DFT results

PBEsol run on zb-AlN:Dy with Dy on 4.17% of cation sites, zero stress, one Al46Dy2N48 special quasirandom structure (SQS) (remark: not checked against measurements) finished: cell length a = 4.412 Å
r2SCAN+rVV10 run on one Co atom on unsupported monolayer h-BN with one missing B atom, at the relaxed adatom position finished: Bader partial charge of cobalt = 1.08 e, m_Hirshfeld(Co) = 0.00 Bohr magnetons, total magnetisation = 0 Bohr magnetons, closest Co–N distance = 1.75 Å
LAK on r2SCAN geometries run on 4H-SiC (P63mc) with Sb on 2.78% of the Si sites (1.3×10²¹ cm⁻³), periodic array of neutral dopants, site beside 4 C (quasi-cubic), at the undoped r2SCAN lattice, site symmetry 3m, no spin-orbit coupling (remark: the same calculation in HSE06 missed its lab check; another form is close in energy, and other methods may prefer it) finished: calculated Δ(EC − EV) on doping for the host-like band edges = -0.083 eV
transition-state theory on ωB97M-V//r2SCAN+rVV10 run on amorphous Al2O3 with 7.2 OH/nm², reaction C2F3O2* + H* → CF3COOH at a full inhibitor layer of CF3COOH (bound by CF3COOH + OH* → C2O2F3* + H2O; 3.6 per nm²), supercell area of 1.11 nm² (remark: r2SCAN+rVV10 missed its lab check on layers' densities and losses; one patch of a glass that a learned potential made; the slab has a lower form) finished: Arrhenius activation energy Ea,f of the forward step, T = 250 °C = 0.81 eV, lg(k_forward/s⁻¹) at 250 °C = 5.4, log10 of the reverse rate constant in s⁻¹ at 250 °C = 11.7, Ea,des of the gaseous product at 250 °C (Arrhenius) = 0.83 eV, decadic logarithm of the rate constant for release of the gaseous product from the surface in s⁻¹ at 250 °C = 9.5
HSE06 run on N on O's site in amorphous In-Zn oxide (In:Zn = 1:5), at an O site originally bonded to Zn at 2.02 Å, Zn at 2.04 Å, Zn at 2.05 Å, In at 2.30 Å (remark: a learned potential made the glass; not checked against measurements, and a related check on crystals missed; the RPA puts such levels lower in energy; one site in one model) finished: charge-state transition level (−/+) under the CBM = 0.54 eV
PBEsol run on Zn-doped Al0.67Sc0.33N in the planar-constrained layered hexagonal phase (18.8% cation substitution, compensating vacancies at 6.25% of N sites), zero stress, one Al23Sc16Zn9N45 special quasirandom structure (SQS) (remark: not checked against measurements) finished: cell length a = 3.483 Å, lattice constant c = 4.286 Å
detailed balance with unit sticking on RPBE//rev-vdW-DF2 run on Si2H6 adsorbate on W(110) (remark: the same calculation in rev-vdW-DF2 missed its lab check on binding energies; an adsorbate has partly split) finished: log10(kd/s⁻¹) for desorption at 200 °C = -21.9, log10(kd/s⁻¹) for desorption at 300 °C = -15.0, log10(kd/s⁻¹) for desorption at 400 °C = -10.1
LAK run on NbNi3 [Pmmn], r2SCAN structure, axes a < c < b finished: G/A (ballistic) across (111) = 0.542 ×10¹⁵ S/m²
ωB97M-V//ωB97X-D3(BJ) run on the gas-phase oxidative addition Ir(acac)(CO)2 + SiH4 → IrH(SiH3)(acac)(CO)2, acac: acetylacetonate (remark: this method missed its lab check on activation energies) finished: ΔH‡ (298 K, singlet path, vs. separated reactants) = 57.3 kJ mol⁻¹
PBEsol on r2SCAN geometries run on bare NiO(100) slab, recoil ejection of O from the surface, outermost O atom with 5 O-Ni bonds to the surface, recoil along the outward surface normal, 1.38 nm² cell, 0 K (remark: not checked against measurements) finished: vertical dissociation energy for removing a neutral oxygen atom at fixed geometry = 6.24 eV
ωB97M-V//ωB97X-D3(BJ) run on gas-phase dissociation AlH2(NEtMe)⁺ → AlH2⁺ + NEtMe (remark: not checked against measurements) finished: D(0 K) = 3.06 eV
HSE06 on r2SCAN geometries run on amorphous indium gallium zinc oxide with an atomic ratio of In:Ga:Zn = 1:3:6, Ga atom (neighbours O at 1.85, 1.86 and 1.90 Å; nearest metal Zn at 3.08 Å; 2.06 Å from the defect) with the most spin in its sphere at an O vacancy (charge +1; the missing O was bonded to 1 In, 1 Ga and 1 Zn; nearest metals Ga at 2.1 Å, In at 2.1 Å, Zn at 2.5 Å, Zn at 3.2 Å and Ga at 3.4 Å) (remark: not checked against measurements; a learned potential made the glass; this method's Ga and In couplings were 30 to 70% too small in two measured radicals; the isotropic part lacks core polarization; this form is never the stable one in HSE06) finished: ⁶⁹Ga isotropic HFC constant = 2557 MHz, principal value of A(⁶⁹Ga) with the smallest magnitude = 2488 MHz, principal ⁶⁹Ga HFCC (middle in magnitude) = 2490 MHz, largest-magnitude principal component of the gallium-69 hyperfine interaction = 2692 MHz
ωB97M-V//ωB97X-D3(BJ) run on the gas-phase dissociation Sn(iPr)⁻ → Sn + iPr⁻ (remark: not checked against measurements; an atom's spin-orbit lowering may be too small) finished: D(0 K) = 3.09 eV
r2SCAN+rVV10 run on H-terminated Si(001)-(2×1), reaction H* + H* → H2(g) (recombinative desorption) at neighbouring atoms of two dimers in one row (Ge-H and Ge-H), surface supercell of 2.36 nm² (remark: not checked against measurements) finished: energy of reaction to the separated products = 1.72 eV, reaction energy with products still adsorbed = 1.66 eV, desorption energy of the gaseous product = 0.05 eV
r2SCAN with HSE06 band edges run on ZrSiO4 [I41/amd], Sn on Zr's site (remark: the host's gap may be too narrow) finished: charge-state transition level (2−/0) referenced to the VBM = 5.05 eV, charge-state transition level (2−/0) under the CBM = 1.40 eV
scalar-relativistic r2SCAN run on free pair of neutral silver and iridium atoms, lowest-energy state found, μ > 0 for Ir(δ+) polarity finished: electric dipole moment at an internuclear distance of 0.4 Å = -0.12 D, electric dipole moment at an internuclear distance of 0.45 Å = 0.39 D, electric dipole moment at an internuclear distance of 0.5 Å = 0.53 D, electric dipole moment at an internuclear distance of 0.6 Å = 0.74 D, electric dipole moment at an internuclear distance of 0.7 Å = 0.85 D, electric dipole moment at an internuclear distance of 0.8 Å = 0.71 D
r2SCAN with spin–orbit coupling + Boltzmann transport with a constant mean free path run on orthorhombic ZrAu3 [Pmmn], structure optimized with r2SCAN, axes chosen so that b > c > a (remark: the same calculation in r2SCAN missed its lab check; the mean Hall coefficient's sign depends on the scattering that is assumed; so anisotropic that a polycrystal's value can lie far from the mean) finished: ordinary Hall coefficient for B ∥ a and ωcτ ≪ 1 at 295 K (RH < 0 for electrons) = -0.478 ×10⁻¹⁰ m³/C, ordinary Hall coefficient for B ∥ b and ωcτ ≪ 1 at 295 K (RH < 0 for electrons) = 0.664 ×10⁻¹⁰ m³/C, 295 K low-field ordinary Hall coefficient (B along c, electrons negative, holes positive) = 0.496 ×10⁻¹⁰ m³/C, direction-averaged ordinary low-field Hall coefficient RH at 295 K (negative for electrons) = 0.227 ×10⁻¹⁰ m³/C
CCSD(T)//ωB97X-D3(BJ) run on gas-phase dissociation HfCp(NH2) → HfCp + NH2 (remark: not checked against measurements; spin-contaminated) finished: bond cleavage energy at 0 K = 4.38 eV
PBE0-D3(BJ)//ωB97X-D3(BJ) run on gaseous Mo(OH)⁻, quintet, anion of: hydroxomolybdenum finished: relative electronic energy of the septet state (quintet = 0) = 0.11 eV
ωB97M-V//ωB97X-D3(BJ) run on anion dissociation (SnOBr2⁻ → SnBr2 + O⁻, gas phase) (remark: not checked against measurements) finished: D(0 K) = 3.88 eV
ωB97M-V//ωB97X-D3(BJ) run on the gas-phase dissociative electron attachment e⁻ + SiCl2(PH3) → SiCl2⁻ + PH3 (remark: not checked against measurements) finished: thermodynamic threshold (T = 0 K) = -0.82 eV
rev-vdW-DF2 run on bare Ru(0001), ordered monolayer of the sulfonic acid C4H10O3S (R-SO3H → RSO3* + ½ H2, R = butyl), 4.54 molecules per nm², 2 per cell (remark: this kind of calculation missed its lab check; such changes were mostly too negative) finished: WF shift vs. uncoated substrate = -3.07 eV
transition-state theory with Eckart tunneling on PBE0-D3(BJ)//ωB97X-D3(BJ) run on the gas-phase oxidative addition Ni(CO)3 + H2 → NiH2(CO)3 (remark: the same calculation in ωB97M-V missed its lab check on rates; may be far slower at low pressure) finished: log10 of the high-pressure-limit rate constant (cm³ molecule⁻¹ s⁻¹) at 100 °C = -32.2, log10 of the high-pressure-limit rate constant (cm³ molecule⁻¹ s⁻¹) at 200 °C = -27.9, log10 of the high-pressure-limit rate constant (cm³ molecule⁻¹ s⁻¹) at 300 °C = -25.0, log10 of the high-pressure-limit rate constant (cm³ molecule⁻¹ s⁻¹) at 400 °C = -23.0
PBEsol run on rhombohedral LiTaO3 [R3c], structure type LiNbO3, compressive load ∥ [0001], other σij = 0 finished: compressive load per unit instantaneous area at 12% axial shortening = 26.5 GPa